Simulation summary

AlMe3 adsorbed on fluorinated β-Ga2O3(010), with 2.9 terminal F and 8.7 bridging F per nm², coverage 0.73 per nm², reacted: split into AlC2H6 (on F) and CH3 (on Ga), 1 Al-C bond opened
functional: ωB97M-V//r2SCAN+rVV10
remark: not checked against measurements; counts from the monomer, though the vapour can be largely dimers; the surface is metastable, as it has a lower form; other products may be lower
adsorption energy with surface reaction, referenced to the gas-phase molecule (exothermic negative): -3.58 eV

dissociative attachment of a free electron to WOCl₄(OH₂) (gas phase, products WOCl₃(OH₂)⁻ and Cl)
functional: B2GP-PLYP-D3(BJ)//ωB97X-D3(BJ)
remark: not checked against measurements; a ground state's spin is unsure
E_th (thermochemical, 0 K): 1.00 eV

the reaction NH3* → NH2* + H* on Ir(111) precovered with 7.8 NH per nm², 1.03 nm² cell
functional: RPBE//rev-vdW-DF2
activation barrier for the back reaction starting from separately adsorbed products: 0.80 eV
E_a,app (from the gas-phase reactant): 1.37 eV
change in transition-state energy from the clean surface, with both energies relative to the gas: 0.73 eV

monoclinic P21/c Hf₀.₅Zr₀.₅O₂ with 3.12% cation-site Cd doping and 1.56% of O sites vacant for charge compensation, fully relaxed, single Zr₁₆Hf₁₅CdO₆₃ SQS
functional: LDA
remark: not checked against measurements
smallest pseudocubic lattice constant: 5.076 angstrom
intermediate pseudocubic lattice parameter: 5.162 angstrom
pseudocubic long-axis length: 5.241 angstrom

pristine C54-TiSi₂(001), tetrakis(dimethylamido)hafnium adsorbed on a full inhibitor layer of acetylacetone (enol) (bound by Hacac → C5H7O2* + H*; 2.6 per nm²), lateral cell area: 1.57 nm²
functional: optB88-vdW//r2SCAN+rVV10
remark: not checked against measurements; the slab has a lower form
E_ads of the molecule (negative = bound): -0.76 eV

O⁺ fragment ion production via e⁻ + SeO₂(OH) → SeO(OH) + O⁺ + 2e⁻ in the gas phase
functional: PBE0-D3(BJ)//ωB97X-D3(BJ)
remark: not checked against measurements
E_th (thermochemical, 0 K): 16.36 eV

amorphous HfO₂ with 6.7 OH/nm², reaction [C4H9S]* + HfI4 → I* + [C4H9S]HfI3 at a full inhibitor layer of butanethiol (bound by BuSH + OH* → C4H9S* + H2O; 3.3 per nm²), less one molecule per cell,, lateral cell area: 1.19 nm²
functional: r2SCAN+rVV10
remark: not checked against measurements; one patch of a glass that a learned potential made
reaction energy from the separated reactants to the separated products: 0.15 eV

bare ruthenium(0001), full inhibitor layer of benzenethiol (bound by PhSH → C6H5* + S* + ½ H2), in-plane cell area 1.57 nm², areal density of 1.9 molecules/nm²
functional: r2SCAN+rVV10
remark: the first product reacted further; this form may be reached only by further steps
work function: 4.12 eV

aqueous reaction with reactants HOCl and Si(OH)₃(SiH₃) and products HCl and Si(OH)₃(OSiH₃), undissociated solutes at 1 mol L⁻¹ in pure water, no explicit solvent molecules
functional: ωB97M-V/C-PCM//B3LYP-D4
remark: checked against only a few measurements
free energy of reaction ΔG_r (T = 25 °C): -467.1 kJ mol⁻¹

amorphous mixed oxide of indium, gallium and zinc in the atomic proportions 5:1:6, Zn atom (bonded to 4 O; 2.64 Å from the defect) at an O vacancy (charge 0; the missing O was bonded to 2 In and 2 Zn; nearest metals In at 1.4 Å, Zn at 2.2 Å, Zn at 2.6 Å, Zn at 2.6 Å and In at 2.7 Å)
functional: LAK on r2SCAN geometries
remark: such values missed their lab check; a learned potential made the glass
C_Q(⁶⁷Zn): 20.2 MHz

orthorhombic germanium selenide, Fᵢ center
functional: DD-RSH-CAM
remark: this charge state isn't settled
nearest-neighbor F-Ge distance (charge state +1): 1.72 angstrom
nearest-neighbor F-Ge distance (charge state -1): 1.77 angstrom

Zr(cyclo[CCHCHCHCH])(N(CH3)2)3 adsorbed on Si-terminated ZrSi2(021) (axes c < a < b)
functional: rev-vdW-DF2
remark: some starts fell apart, so it may be short-lived
adsorbate net charge from Bader charge analysis: -1.15 e
adsorption-induced work function change at a coverage of one adsorbate per 1.53 nm²: -1.47 eV
wavenumber of the stiffest harmonic adsorbate mode: 3142 cm-1

Zr₉Pt₁₁ [I4/m, tetragonal], r2SCAN-relaxed structure
functional: PBEsol + Boltzmann transport with a constant mean free path
remark: not checked against measurements
three-axis-averaged transverse orbital Δρ/ρ(0) at Bℓ = 100 T nm (ℓ the mean free path): 3.7 %
three-axis-averaged transverse orbital Δρ/ρ(0) at Bℓ = 1000 T nm (ℓ the mean free path): 84 %
orbital magnetoresistance with field parallel to current (average of three axes, B times mean free path = 100 T nm): 1.8 %
orbital magnetoresistance with field parallel to current (average of three axes, B times mean free path = 1000 T nm): 30 %

gas-phase reaction [Ag(OMe)]2 → 2 Ag(OMe)
functional: r2SCAN-D4//PBE0-D3(BJ)
remark: not checked against measurements
heat of dissociation at 298 K: 164.8 kJ mol⁻¹

SiMe3Cl adsorbed on hydroxylated wurtzite ZnO(10-10), with 3.0 terminal OH, 3.0 bridging OH and 3.0 H2O per nm², coverage 0.75 per nm², reacted: split into SiC3H10O (with OH from the surface, unbound) and Cl (on Zn), 1 Si-Cl bond opened
functional: rev-vdW-DF2//r2SCAN+rVV10
remark: not checked against measurements; other products may be lower
adsorption energy with surface reaction, referenced to the gas-phase molecule (exothermic negative): -1.19 eV

reaction intermediate of HfF₄ + TiCl₄ → HfClF₃ + TiCl₃F (ligand exchange, gas phase), 2S+1 = 1, both reactant-side and product-side bonds present
functional: ωB97M-V//ωB97X-D3(BJ)
remark: not checked against measurements
relative enthalpy at 298 K (vs. separated reactants): -46.3 kJ mol⁻¹

HBr/SiO₂(0001) (α-quartz, 3.5 molecules nm⁻² adsorbed on the clean siloxane-bridged surface), reaction HBr(g) → HBr(surface, split or whole), lateral cell area of 1.44 nm²
functional: HSE06//r2SCAN+rVV10
remark: not checked against measurements; a rebuilt layer, which a real surface needn't reach
mean reaction energy between zero coverage and this coverage: -0.45 eV
incremental reaction energy, averaged from 2.8 per nm² up to this coverage: -0.44 eV

Al(Me-amd) adsorbed on Al-terminated θ-CuAl2(001) precovered with 10.9 Al per nm², 1.46 nm² cell, Me-amd: N,N'-dimethylacetamidinate
functional: rev-vdW-DF2
remark: this method missed its lab check on clean surfaces; the surface itself rearranges
E_form using solid Al and CH₄, NH₃ and H₂ gases as references: 2.46 eV
change in E_ads with respect to the pristine surface (positive = less strongly bound): -0.27 eV

W₅Si₃ (pentatungsten trisilicide) [I4/mcm, tetragonal], v_Si center, Wyckoff site with multiplicity 8 and point symmetry m.2m
functional: RPBE + dilute-defect thermodynamics
remark: the same calculation in r2SCAN missed its lab check on diffusion in compounds
effective formation energy at 300 °C in the stoichiometric crystal: 1.34 eV
Arrhenius formation energy at 300 °C in Si-rich material (0.2 at.% excess Si): 1.94 eV
Arrhenius formation energy at 300 °C in W-rich material (0.2 at.% excess W): 1.12 eV

aqueous cleavage of the Si-O bond of Si(OH)2(O⁻)-OSiH3 (a cluster model of SiO2 in an alkali) by F⁻, extra explicit waters: 3, etchant: 1 M, mechanism: associative
functional: DLPNO-CCSD(T)/CBS//B3LYP-D4 plus ωB97M-V/SMD solvation
remark: this method missed its lab check; continuum solvation is poor at so high a charge
G(reactant complex) − G(separated reactants) at 25 °C: 20.6 kJ mol⁻¹
ΔG‡(TS1) vs. separated reactants (Si–F formation, 25 °C): 65.2 kJ mol⁻¹
free energy of the adduct intermediate relative to the isolated reactants at 25 °C: 55.5 kJ mol⁻¹
Gibbs energy at 25 °C of the second transition state, where the silicon–oxygen bond breaks, referenced to infinitely separated reactants: 62.2 kJ mol⁻¹
ΔG(separated reactants → product complex) at 25 °C: 27.4 kJ mol⁻¹

the gas-phase reaction AlMe2(NEt2) → AlMe(NEt2) + Me
functional: a collision-limit estimate on ωB97M(2)//PBE0-D3(BJ)
remark: not checked against measurements
log10(k∞,max/s⁻¹) at 200 °C: -20.7
log10(k∞,max/s⁻¹) at 300 °C: -13.9
log10(k∞,max/s⁻¹) at 400 °C: -9.1

CCHCHCCHC(C)O* dissociation to CCHCHCCHCC* + O* at the (211) surface of rhodium
functional: harmonic transition-state theory on RPBE//rev-vdW-DF2
log10 of the forward rate constant in s⁻¹ at 200 °C: 2.6
log10 of the forward rate constant in s⁻¹ at 300 °C: 4.5
log10 of the forward rate constant in s⁻¹ at 400 °C: 5.8
log10 of the reverse rate constant in s⁻¹ at 300 °C, per site at unit coverages: 1.7

H₃PO₄-mediated Si–O bond scission in the SiO₂ model cluster Si(OSiH₃)₃-OH in water, extra explicit waters: 3, etchant: 1 M, mechanism: associative
functional: ωB97M-V/C-PCM//B3LYP-D4
remark: this method missed its lab check
effective activation Gibbs energy at 25 °C (maximum rise above the lowest preceding minimum, reactants included): 69.5 kJ mol⁻¹
log10 of the pseudo-first-order Eyring rate constant per bond in s⁻¹ at 25 °C and 1 mol/L etchant: 0.6

interstitial H in amorphous InGaZnO4 (cooled at 3 K/ps)
functional: HISS
remark: a learned potential made the glass; not checked against measurements
standard deviation of ε(+1/-1) across sites (hydride only for q = -1): 0.17 eV